First-principles data

[rev-vdW-DF2//r2SCAN+rVV10] a-SiO₂ (4.1 OH/nm²), dimethylbis(methylcyclopentadienyl)hafnium adsorbed on a full inhibitor layer of (dimethylamino)trimethylsilane (bound by SiMe3(NMe2) + H* → SiC3H9* + C2H7N; 2.8 per nm²), less one molecule per cell,, 1.45 nm² cell (remark: not checked against measurements; one patch of a glass that a learned potential made; the slab has a lower form): ΔE_ads for the molecularly adsorbed state (negative = stable) = -0.80 eV